{"formula": "ordered In0.5Al0.5S", "sg": "Pnma, orthorhombic", "xc": "PET-OMat-S (machine-learned potential)", "formation energy per atom [eV/atom]": -0.76}
{"formula": "Mn3FeNi2", "sg": "P4/mmm, tetragonal", "case": "(110) in-plane biaxial strain of -3%", "xc": "SevenNet-l3i5 (machine-learned potential)", "remark": "doubtful: it relaxed to a cell whose proportions differ from the given one's by over 8%", "strain energy Es [meV per atom]": 28.73, "direction-averaged in-plane stress σip (positive for tension) [GPa]": -13.54}
{"formula": "Al5GaSn", "sg": "P4/mmm, tetragonal", "xc": "PBEsol", "cell volume per atom [Å3/atom]": 19.0}
{"formula": "CsMgN3O6", "sg": "R3, rhombohedral", "xc": "r2SCAN", "static dielectric constant κ": 6.1}
{"formula": "NaScCdH6", "sg": "P-6", "xc": "BLYP", "orientationally averaged effective hole mass (harmonic average) [m_e]": 2.411}
{"formula": "MnAlSn", "sg": "I4mm, tetragonal", "xc": "PBEsol", "density [g/cm^3]": 7.369, "average nearest-neighbor distance [Å]": 2.599, "lattice parameter a [Å]": 3.230, "lattice constant c [Å]": 8.666, "mean Sn-site bond distance (CN = 14) [Å]": 2.904}
{"formula": "Ta4Nb4MnFe", "sg": "Cmmm, orthorhombic", "case": "uniaxial ε_[010] = +2.4%, ε⊥ = 0", "xc": "MACE-MPA-0 (machine-learned potential)", "lowest q = 0 optical phonon frequency ν_opt (minus sign if imaginary) [cm-1]": 65.91}
{"formula": "MgCdZnTe3", "sg": "Cm, monoclinic", "xc": "r2SCAN", "cell volume per atom [Å3/atom]": 32.5}